Simulation summary

intermetallic Ca2RuIn (Pmma) was studied in DFT (r2SCAN), where its magnetic moment per atom equals 0.00 μB/atom. Within diffusion Monte Carlo on cohesion (with LDA's fixed nodes), silicon ditelluride (I-42d) is found to have a diffusion Monte Carlo cohesive energy of 3.27 eV atom⁻¹. A (01-12)-oriented surface of Ti5Si2C3 (R-3m) was studied in DFT (r2SCAN), where its workfunction equals 4.06 eV. Within r2SCAN+rVV10, Ti3PtP2 (Pm) (remark: the magnetic order is undecided) is found to have a maximum local magnetic moment of 0.44 μB, a magnetization of 0.00 T, a spin polarization ratio at the Fermi energy (absolute value) of 1 % and an energy of the lowest non-ferromagnetic order relative to the ferromagnetic state of -3 meV per magnetic atom. Within DFT (r2SCAN), mercury cobalt fluoride (HgCoF6) (Fm-3m) is found to have a ρ_calc of 4.46 g cm⁻³ and a cohesive energy of the solid of 3.01 eV atom⁻¹. Within DFT (r2SCAN), CaVO3F (Pcca) is found to have a ρ_calc of 3.54 g cm⁻³, an energy relative to competing phases of 83 meV/atom and a cohesive energy of the solid of 5.78 eV atom⁻¹. MgNiBO4 (Pnma) (double counting: following, bands: pbesol, kelvin: 600) was studied in PBEsol+DMFT at 600 K, where its magnetic-ion share of the DOS at whichever edge of that gap has the smaller share equals 46 %. titanium carbide (Ti3C) (P6_322) was studied in DFT (r2SCAN), where its relative surplus of electronic states immediately below the Fermi energy over those immediately above equals 37 % and its electronic density of states N(E) just above or just below EF, whichever is smaller equals 0.69 per eV per atom. Within DFT (r2SCAN), Ba3FeWN5 (P21) is found to have a ρ_calc of 6.39 g cm⁻³, an energy relative to competing phases of 18 meV/atom and a cohesive energy of the solid of 5.19 eV atom⁻¹. Within DFT (r2SCAN), barium nickel thorium oxide (Ba2NiThO6) (P6_3/mmc) is found to have a G of 56 GPa and a Young's modulus of 145 GPa. Within DFT (r2SCAN), zirconium tin oxide (ZrSn2O6) (P-31m) is found to have a magnetic moment per atom of 0.00 μB/atom. The (100) surface of Sr2NiO4 (Fd-3m) was studied in DFT (r2SCAN) (remark: perhaps lowered by a distortion), where its surface energy per unit area equals 0.18 J/m2. Within r2SCAN+U, zinc vanadium oxide (Zn3VO5) (Pmn2_1) is found to have an E_form of -1.91 eV atom⁻¹. magnesium manganese germanide (MgMn4Ge3) (P4/nmm) was studied in DFT (r2SCAN), where its E_form equals -0.18 eV atom⁻¹. Within DFT (r2SCAN), chromium zinc germanide (Cr2ZnGe) (P2_13) (spin polarization neglected) is found to have a V/N of 12.8 A^3/atom. Li4O(O2) (C2/m) was studied in DFT (r2SCAN), where its V/N equals 8.4 A^3/atom. Within r2SCAN+rVV10, yttrium copper sulfide (YCu5S4) (P2_1/c) is found to have a V/N of 16.6 A^3/atom. Within DFT (r2SCAN), a (001)-oriented surface of Ca5Pm7Tl2Sn2N4 (P2/m) is found to have a surface energy per unit area of 0.97 J/m2. Within DFT (r2SCAN), intermetallic MnCo (Imma) is found to have a magnetic moment per atom of 2.63 μB/atom. Within vdW-DF3-opt2, Sb2Te2S (Pnma) is found to have an E_form of -0.13 eV atom⁻¹. cesium magnesium iron hydride (CsMgFeH7) (C2) was studied in DFT (r2SCAN), where its magnetic moment per atom equals 0.00 μB/atom. Within DFT (r2SCAN), a (211)-oriented surface of RaTl2GePo4 (P-42_1c) is found to have a surface energy per unit area of 0.26 J/m2. Within the learned potential PET-MAD, at its own relaxed structure and not DFT's, Li2Zn3P2H2 (P1) is found to have a MLIP-relaxed volume of 16.01 A^3/atom, a formation energy from a machine learning potential at its own optimized geometries of -0.405 eV atom⁻¹ and a machine-learned force field energy above the hull of competing phases at MLFF-optimised geometries of 41 meV/atom. Within r2SCAN+rVV10, copper gold titanium selenide (CuAu2TiSe4) (P2_1/m) (remark: the magnetic order is undecided) is found to have a magnetic moment per atom of 0.00 μB/atom. Within r2SCAN+rVV10, Mn3InGaAs4 (P3m1) is found to have a V/N of 19.5 A^3/atom. Within DFT (r2SCAN), ZnGaPS (R3m) is found to have a magnetic moment per atom of 0.00 μB/atom. intermetallic Y6Fe3Ni (Amm2) was studied in DFT (r2SCAN), where its bulk modulus K equals 58 GPa. Within DFT (r2SCAN), PaBC (Cmcm) is found to have a ρ_calc of 11.02 g cm⁻³, an energy relative to competing phases of -60 meV/atom, a cohesive energy of the solid of 7.44 eV atom⁻¹ and a density of states at the Fermi level of 0.38 per eV per atom. Cu2Be2GeO5 (Ibam) was studied in DFT (r2SCAN), where its ρ_calc equals 4.57 g cm⁻³, its energy relative to competing phases equals 98 meV/atom and its cohesive energy of the solid equals 5.15 eV atom⁻¹. Within hybrid DFT (HSE06), Ag(BF4)F (P4/n) is found to have a theoretical band gap of 2.79 eV. Within r2SCAN+rVV10, rhodium zirconium telluride (RhZrTe4) (P2/c) is found to have a ρ_calc of 7.06 g cm⁻³, an energy relative to competing phases of 87 meV/atom, a cohesive energy of the solid of 4.32 eV atom⁻¹ and a density of states at the Fermi level of 0.41 per eV per atom. Sr4Mg3 (I4/mmm) was studied in DFT (r2SCAN), where its ρ_calc equals 2.51 g cm⁻³, its energy relative to competing phases equals 62 meV/atom, its cohesive energy of the solid equals 1.77 eV atom⁻¹ and its density of states at the Fermi level equals 0.90 per eV per atom.